crystal  space group  theory  ΔH_mix relative to YCuO2 (R-3m) and InCuO2 (R-3m) [meV/atom]
YInCu2O4  P2/m, monoclinic  PET-OMAD-S (machine-learned potential)  27.89